First-principles data

Calculations on tetragonal CuIn5S4Se4 (space group P-42m) with PET-OMat-S (machine-learned potential) yield an elastic constant C44 of 21.25 GPa, a Poisson's ratio (Hill average) of 0.265, a longitudinal speed of sound in a polycrystal of 3.235 km/s, a transverse speed of sound in a polycrystal of 1.829 km/s and an elastic Debye temperature of 200.4 K.

With MACE-MPA-0 (machine-learned potential), we obtain for tetragonal Na2MgSnSe4 (space group I-4) (remark: doubtful: it relaxed to a cell whose proportions differ from the given one's by over 8%) an elastic constant C44 of 12.22 GPa, a Poisson's ratio (Hill average) of 0.372, a longitudinal speed of sound in a polycrystal of 3.152 km/s, a transverse speed of sound in a polycrystal of 1.421 km/s and an elastic Debye temperature of 152.5 K.

Calculations on tetragonal KTlH2I4 (space group I422) with PET-MAD-S 1.6 (machine-learned potential) yield an elastic constant C44 of 4.22 GPa, a Poisson's ratio (Hill average) of 0.290, a longitudinal speed of sound in a polycrystal of 2.127 km/s, a transverse speed of sound in a polycrystal of 1.156 km/s and an elastic Debye temperature of 118.7 K.

With PET-MAD-S 1.6 (machine-learned potential), we obtain for CsAlTe2 (space group I4/mcm) an elastic constant C44 of 9.75 GPa, a Poisson's ratio (Hill average) of 0.256, a longitudinal speed of sound in a polycrystal of 2.704 km/s, a transverse speed of sound in a polycrystal of 1.549 km/s and an elastic Debye temperature of 152.9 K.